One NO molecule in Si36N22C28H54 model of a-SiCN:H at 39 at% H (solute at rest in its lowest-energy site in one amorphous cell, centred 2.64 Å from the nearest atom of the solute-free host, minimum solute–host separation r(N–H) = 2.39 Å) was studied in r2SCAN+rVV10 (remark: the glass is a bond-switching model; the search can miss sites where the gas takes an electron or reacts), where its highest harmonic eigenfrequency of the guest with the glass immobilised equals 1950 cm^-1, its ω_harm of the guest (2nd highest mode, fixed host) equals 140 cm^-1, its 3rd highest harmonic normal-mode frequency of the gas species with the glass network fixed equals 80 cm^-1, its 4th highest harmonic vibrational wavenumber of the guest in the rigid glass equals 70 cm^-1, its 5th highest harmonic vibrational wavenumber of the guest in the rigid glass equals 40 cm^-1 and its 6th highest harmonic vibrational wavenumber of the guest in the rigid glass equals 30 cm^-1.

Within LC-ωPBE-D3(BJ)/SMD//B3LYP-D4, the aqueous Sc(OH)2(H2O)-NHSc(OH)2(H2O) + HCl reaction (Sc–N cleavage, ScN cluster model) (explicit solvation by 3 extra waters, 1 molar etchant in preassociated form, bond from metal to entering group formed first) (remark: this method missed its lab check; the change with temperature is unreliable; the metal has fewer neighbors than in many solids, so may react far more easily than its film; the metal may hold too few waters; ωB97M-V's barriers on metals are below measured ones; forms with a further bridge, which can be much lower, were left out) is found to have a log10 k (Eyring, per bond, k in s⁻¹, 80 °C, 1 M preassociated etchant) of 3.5.

Within RPBE//rev-vdW-DF2, the reaction MoCp2* → Mo(Cp)* + (Cp)* on Mo(110) (remark: this method puts whole depositions too far uphill) is found to have a reaction energy relative to isolated adsorbed species, without coadsorbate interactions of 0.15 eV.

the gas-phase dissociative ionization e⁻ + SiHClI → SiClI + H⁺ + 2 e⁻ was studied in B2GP-PLYP-D3(BJ)//ωB97X-D3(BJ) (remark: not checked against measurements), where its reaction threshold energy from thermochemistry at 0 K equals 15.62 eV.